WC run on AuAlS2 (I4/mcm), in the unit cell of InAlS2 finished: density of states within about 0.2 eV of the Fermi energy = 0.237 states/eV per atom
HSE06 hybrid DFT run on RbSnInBr2Cl4 (C2) (remark: doubtful) finished: directionally averaged hole effective mass (harmonic mean) = 3.755 m_0